Calculated properties

1. phosphorus substituting for germanium with added hydrogen close to the interface between GeO$_2$ and Ge(001), distance from interface 1 into the Ge: 3.6 Å: TASK (remark: one site in one model; one charge is only metastable; the passivant doesn't stay bonded at the defect; the same calculation in HSE06 missed its lab check) defect level (0/-1) above E$_V$ of germanium 0.86 eV, defect level (0/-2) above E$_V$ of germanium 0.74 eV